Computed values

r²SCAN run on La2IrO6 (P21/c) finished: bulk-to-shear modulus ratio = 2.12, longitudinal speed of sound = 4.29 km s⁻¹, S-wave velocity V_S = 2.31 km s⁻¹, mean sound speed = 2.58 km s⁻¹, T_D = 314 K, κ_min = 0.83 W/(m·K)
r²SCAN run on Mo5B6 (Cmmm) (remark: metallic, and in good metals electrons carry most of the heat) finished: bulk-to-shear modulus ratio = 1.60, longitudinal speed of sound = 8.45 km s⁻¹, S-wave velocity V_S = 4.94 km s⁻¹, mean sound speed = 5.47 km s⁻¹, T_D = 760 K, κ_min = 2.2 W/(m·K)
r²SCAN run on Y3Rh2Ge4 (C2/m) (remark: metallic, and in good metals electrons carry most of the heat) finished: bulk-to-shear modulus ratio = 1.94, longitudinal speed of sound = 5.02 km s⁻¹, S-wave velocity V_S = 2.77 km s⁻¹, mean sound speed = 3.09 km s⁻¹, T_D = 340 K, κ_min = 0.80 W/(m·K)
r²SCAN+rVV10 run on ZrSe3 (P21/m) finished: bulk-to-shear modulus ratio = 1.67, longitudinal speed of sound = 3.46 km s⁻¹, S-wave velocity V_S = 2.00 km s⁻¹, mean sound speed = 2.22 km s⁻¹, T_D = 228 K, κ_min = 0.50 W/(m·K)
r²SCAN run on Mo₃Y₂O₁₂ (C2/c, No. 15) finished: bulk-to-shear modulus ratio = 2.29, longitudinal speed of sound = 5.10 km s⁻¹, S-wave velocity V_S = 2.68 km s⁻¹, mean sound speed = 3.00 km s⁻¹, T_D = 376 K, κ_min = 1.0 W/(m·K)
r²SCAN run on V₂HfH₄ (I4₁/a, No. 88) (remark: metallic, and in good metals electrons carry most of the heat) finished: bulk-to-shear modulus ratio = 2.42, longitudinal speed of sound = 5.81 km s⁻¹, S-wave velocity V_S = 3.00 km s⁻¹, mean sound speed = 3.36 km s⁻¹, T_D = 498 K, κ_min = 1.6 W/(m·K)
r²SCAN run on Al₄Cu₅ (I4/mmm, No. 139) (remark: metallic, and in good metals electrons carry most of the heat) finished: bulk-to-shear modulus ratio = 2.60, longitudinal speed of sound = 5.73 km s⁻¹, S-wave velocity V_S = 2.89 km s⁻¹, mean sound speed = 3.24 km s⁻¹, T_D = 412 K, κ_min = 1.2 W/(m·K)
r²SCAN run on ordered Ba₂.₅Sr₀.₅Pd₂ (C2/m, No. 12) (remark: metallic, and in good metals electrons carry most of the heat) finished: bulk-to-shear modulus ratio = 2.00, longitudinal speed of sound = 2.51 km s⁻¹, S-wave velocity V_S = 1.37 km s⁻¹, mean sound speed = 1.53 km s⁻¹, T_D = 134 K, κ_min = 0.25 W/(m·K)
r²SCAN+U run on ilmenite-type MnZnO₃ finished: bulk-to-shear modulus ratio = 3.03, longitudinal speed of sound = 6.95 km s⁻¹, S-wave velocity V_S = 3.32 km s⁻¹, mean sound speed = 3.74 km s⁻¹, T_D = 521 K, κ_min = 1.7 W/(m·K)
r²SCAN run on Mn₁₂Mg₂P₇ (P6̄, No. 174) (remark: metallic, and in good metals electrons carry most of the heat) finished: bulk-to-shear modulus ratio = 1.44, longitudinal speed of sound = 5.92 km s⁻¹, S-wave velocity V_S = 3.55 km s⁻¹, mean sound speed = 3.93 km s⁻¹, T_D = 494 K, κ_min = 1.3 W/(m·K)
r²SCAN+U run on Sr2ZrMoO6 (P21/c) finished: bulk-to-shear modulus ratio = 2.07, longitudinal speed of sound = 6.96 km s⁻¹, S-wave velocity V_S = 3.77 km s⁻¹, mean sound speed = 4.21 km s⁻¹, T_D = 528 K, κ_min = 1.4 W/(m·K)
r²SCAN run on Sr5Mg4Zn (P4/mmm) (remark: metallic, and in good metals electrons carry most of the heat) finished: bulk-to-shear modulus ratio = 1.60, longitudinal speed of sound = 3.76 km s⁻¹, S-wave velocity V_S = 2.19 km s⁻¹, mean sound speed = 2.43 km s⁻¹, T_D = 221 K, κ_min = 0.42 W/(m·K)
r²SCAN run on Co₂USi₂ (I4/mmm, No. 139) (remark: metallic, and in good metals electrons carry most of the heat) finished: bulk-to-shear modulus ratio = 1.60, longitudinal speed of sound = 5.52 km s⁻¹, S-wave velocity V_S = 3.22 km s⁻¹, mean sound speed = 3.58 km s⁻¹, T_D = 434 K, κ_min = 1.1 W/(m·K)
r²SCAN run on scheelite-type ZrGeO₄ finished: bulk-to-shear modulus ratio = 2.33, longitudinal speed of sound = 7.71 km s⁻¹, S-wave velocity V_S = 4.03 km s⁻¹, mean sound speed = 4.51 km s⁻¹, T_D = 613 K, κ_min = 1.8 W/(m·K)
r²SCAN run on AlHf₄Si₄ (C2/m, No. 12) (remark: metallic, and in good metals electrons carry most of the heat) finished: bulk-to-shear modulus ratio = 1.65, longitudinal speed of sound = 5.43 km s⁻¹, S-wave velocity V_S = 3.14 km s⁻¹, mean sound speed = 3.49 km s⁻¹, T_D = 406 K, κ_min = 1.0 W/(m·K)
r²SCAN run on La8CuSn2 (C2/m) (remark: metallic, and in good metals electrons carry most of the heat) finished: bulk-to-shear modulus ratio = 2.75, longitudinal speed of sound = 2.79 km s⁻¹, S-wave velocity V_S = 1.38 km s⁻¹, mean sound speed = 1.55 km s⁻¹, T_D = 145 K, κ_min = 0.30 W/(m·K)
r²SCAN run on InSc₆Si₂ (Immm, No. 71) (remark: metallic, and in good metals electrons carry most of the heat) finished: bulk-to-shear modulus ratio = 1.58, longitudinal speed of sound = 6.18 km s⁻¹, S-wave velocity V_S = 3.62 km s⁻¹, mean sound speed = 4.01 km s⁻¹, T_D = 431 K, κ_min = 0.97 W/(m·K)
r²SCAN run on GaRh₂Y₃ (P4/mmm, No. 123) (remark: metallic, and in good metals electrons carry most of the heat) finished: bulk-to-shear modulus ratio = 2.84, longitudinal speed of sound = 4.44 km s⁻¹, S-wave velocity V_S = 2.17 km s⁻¹, mean sound speed = 2.44 km s⁻¹, T_D = 264 K, κ_min = 0.64 W/(m·K)
r²SCAN run on BaSrLaBiO6 (P-1) finished: bulk-to-shear modulus ratio = 2.29, longitudinal speed of sound = 5.22 km s⁻¹, S-wave velocity V_S = 2.74 km s⁻¹, mean sound speed = 3.07 km s⁻¹, T_D = 359 K, κ_min = 0.92 W/(m·K)
r²SCAN run on CaTeF6 (Fm-3m) finished: bulk-to-shear modulus ratio = 2.66, longitudinal speed of sound = 5.44 km s⁻¹, S-wave velocity V_S = 2.72 km s⁻¹, mean sound speed = 3.06 km s⁻¹, T_D = 333 K, κ_min = 0.81 W/(m·K)
r²SCAN run on Fe₉ScY₂ (R3̄m, No. 166) (remark: metallic, and in good metals electrons carry most of the heat) finished: bulk-to-shear modulus ratio = 2.22, longitudinal speed of sound = 5.26 km s⁻¹, S-wave velocity V_S = 2.79 km s⁻¹, mean sound speed = 3.12 km s⁻¹, T_D = 374 K, κ_min = 0.98 W/(m·K)
r²SCAN run on InPt₆Co (P4/mmm, No. 123) (remark: metallic, and in good metals electrons carry most of the heat) finished: bulk-to-shear modulus ratio = 3.23, longitudinal speed of sound = 4.22 km s⁻¹, S-wave velocity V_S = 1.97 km s⁻¹, mean sound speed = 2.22 km s⁻¹, T_D = 266 K, κ_min = 0.74 W/(m·K)
r²SCAN run on Ga₂ZnCuSc₄ (R3̄m, No. 166) (remark: metallic, and in good metals electrons carry most of the heat) finished: bulk-to-shear modulus ratio = 1.68, longitudinal speed of sound = 5.57 km s⁻¹, S-wave velocity V_S = 3.21 km s⁻¹, mean sound speed = 3.56 km s⁻¹, T_D = 403 K, κ_min = 0.96 W/(m·K)
r²SCAN run on Cu₂Pd₂Mg (C2/m, No. 12) (remark: metallic, and in good metals electrons carry most of the heat) finished: bulk-to-shear modulus ratio = 3.22, longitudinal speed of sound = 4.67 km s⁻¹, S-wave velocity V_S = 2.19 km s⁻¹, mean sound speed = 2.46 km s⁻¹, T_D = 305 K, κ_min = 0.87 W/(m·K)